Simulation summary

ωB97M-V//ωB97X-D3(BJ) gives the F-loss channel forming CF₃CO⁻ in DEA to gaseous CF₃COF (parent molecule: trifluoroacetyl fluoride) (remark: not checked against measurements) a thermochemical reaction threshold ΔE(0 K) of 3.50 eV. r2SCAN + Boltzmann transport with a constant mean free path predicts that tetragonal BCr₂ (crystal structure from r2SCAN) (remark: not checked against measurements; the lattice has imaginary phonons at 295 K in one or more functionals) has a transverse orbital magnetoresistance Δρ/ρ at Bλ = 100 T nm (averaged over three axes) of 1.9 %, a transverse orbital magnetoresistance Δρ/ρ at Bλ = 1000 T nm (averaged over three axes) of 44 %, an orbital LMR at B × MFP = 100 T nm (mean of three axes) of 1.0 % and an orbital LMR at B × MFP = 1000 T nm (mean of three axes) of 19 %.